Rh2NiAl4 [No. 166]
functional: LDA
density of states within about 0.2 eV of the Fermi level: 0.294 states/eV per atom

Au2PbSb [No. 123], at the lattice parameters of Au2SnSb
functional: rMS-RPBEl
density of states within about 0.2 eV of the Fermi level: 0.422 states/eV per atom
mean Fermi velocity: 11.70 10⁵ m/s